First-principles data

reaction Nb(SH)₃⁺(g) → Nb(SH)₂(g) + SH⁺(g) | ωB97M-V//ωB97X-D3(BJ) (remark: not checked against measurements) | reaction energy for dissociation at 0 K 6.44 eV
gas-phase dissociation Si(NMe2)3(OMe)⁺ → Si(NMe2)3⁺ + OCH3 | ωB97M-V//ωB97X-D3(BJ) (remark: not checked against measurements) | reaction energy for dissociation at 0 K 2.71 eV
removal of one neutral fluorine atom from gaseous MnF₃⁻ to leave MnF₂⁻ | ωB97M-V//ωB97X-D3(BJ) (remark: not checked against measurements) | reaction energy for dissociation at 0 K 5.39 eV
the gas-phase dissociation Ta(NEt)H3⁺ → TaH3 + NEt⁺ (rearranged) | ωB97M-V//ωB97X-D3(BJ) (remark: not checked against measurements; unsure, as CCSD(T) disagrees) | reaction energy for dissociation at 0 K 4.08 eV
gas-phase dissociation MoCl4(NEtMe)⁻ → MoCl4⁻ + NEtMe | ωB97M-V//ωB97X-D3(BJ) (remark: not checked against measurements) | reaction energy for dissociation at 0 K 2.47 eV
the gas-phase dissociation GeCl3(NiPr2)⁺ → GeCl2(NiPr2)⁺ + Cl | ωB97M-V//ωB97X-D3(BJ) (remark: not checked against measurements) | reaction energy for dissociation at 0 K 2.77 eV
gas-phase SH elimination from B(SH)₃⁻ yielding B(SH)₂⁻ | ωB97M-V//ωB97X-D3(BJ) (remark: not checked against measurements; the ion is at best metastable) | reaction energy for dissociation at 0 K 3.04 eV
gas-phase dissociation GaH2Ph⁻ → GaH2⁻ + Ph | ωB97M-V//ωB97X-D3(BJ) (remark: not checked against measurements) | reaction energy for dissociation at 0 K 2.89 eV
Br⁻ + SiH₂ dissociation channel of isolated SiH₂Br⁻ | ωB97M-V//ωB97X-D3(BJ) (remark: not checked against measurements) | reaction energy for dissociation at 0 K 1.68 eV
gas-phase fragmentation of FeBr⁺ to Br⁺ and neutral Fe | ωB97M-V//ωB97X-D3(BJ) (remark: not checked against measurements; includes a large, rough spin-orbit shift) | reaction energy for dissociation at 0 K 6.66 eV
gas-phase C₂H₄ elimination from AuCl(C₂H₄)⁻ yielding AuCl⁻ | ωB97M-V//ωB97X-D3(BJ) (remark: not checked against measurements) | reaction energy for dissociation at 0 K 0.76 eV
Cl⁻ + CrOCl dissociation channel of isolated CrOCl₂⁻ | ωB97M-V//ωB97X-D3(BJ) (remark: not checked against measurements) | reaction energy for dissociation at 0 K 3.02 eV
unimolecular decomposition of isolated Al(SiH₃)⁻ to SiH₃⁻ and atomic Al | ωB97M-V//ωB97X-D3(BJ) (remark: not checked against measurements) | reaction energy for dissociation at 0 K 1.59 eV
the gas-phase dissociation InMe2(NMe2)⁺ → InMe(NMe2)⁺ + CH3 | ωB97M-V//ωB97X-D3(BJ) (remark: not checked against measurements) | reaction energy for dissociation at 0 K 1.93 eV
gas-phase PF₃ elimination from Cr(PF₃)₂⁻ yielding Cr(PF₃)⁻ | ωB97M-V//ωB97X-D3(BJ) (remark: not checked against measurements) | reaction energy for dissociation at 0 K 0.82 eV
gas-phase dissociation SiCl2(OMe)⁺ → SiCl2 + OCH3⁺ (rearranged) | ωB97M-V//ωB97X-D3(BJ) (remark: not checked against measurements) | reaction energy for dissociation at 0 K 2.87 eV
the gas-phase dissociation SiCl2Br2⁻ → SiCl2Br⁻ + Br | ωB97M-V//ωB97X-D3(BJ) (remark: not checked against measurements) | reaction energy for dissociation at 0 K 1.83 eV
gas-phase dissociation GeMe3(OSiH3)⁺ → GeMe2(OSiH3)⁺ + CH3 | ωB97M-V//ωB97X-D3(BJ) (remark: not checked against measurements) | reaction energy for dissociation at 0 K 0.68 eV
reaction GeCl₃(NCO)⁺(g) → GeCl₂(NCO)⁺(g) + Cl(g) | ωB97M-V//ωB97X-D3(BJ) (remark: not checked against measurements) | reaction energy for dissociation at 0 K 1.18 eV
the gas-phase dissociation FeCp⁺ → Fe + Cp⁺ | ωB97M-V//ωB97X-D3(BJ) (remark: not checked against measurements; unsure, as CCSD(T) disagrees) | reaction energy for dissociation at 0 K 4.16 eV
gas-phase dissociation W(SiMe3)F5⁻ → WF5⁻ + SiMe3 | ωB97M-V//ωB97X-D3(BJ) (remark: not checked against measurements) | reaction energy for dissociation at 0 K 2.34 eV
the gas-phase dissociation ReOCl2⁻ → ReOCl + Cl⁻ | ωB97M-V//ωB97X-D3(BJ) (remark: not checked against measurements) | reaction energy for dissociation at 0 K 2.69 eV
gas-phase SiCl₃ elimination from Si(SiCl₃)Cl₂⁻ yielding SiCl₂⁻ | ωB97M-V//ωB97X-D3(BJ) (remark: not checked against measurements) | reaction energy for dissociation at 0 K 3.56 eV
gas-phase dissociation TaCl5(PMe3)⁻ → TaCl5⁻ + PMe3 | ωB97M-V//ωB97X-D3(BJ) (remark: not checked against measurements; far from the other functionals) | reaction energy for dissociation at 0 K 1.06 eV